{"formula": "CaCu2S2", "sg": "No. 164", "case": "(11-20) surface plane, 7.7 Å film", "xc": "EV93", "ionization potential [eV]": 3.50}
{"formula": "GaAl2P3", "sg": "P3m1", "xc": "PBEsol+D3(BJ)", "theoretical largest E_g near the Fermi energy [eV]": 1.540, "theoretical HOMO-LUMO energy gap ΔE_HL [eV]": 1.540}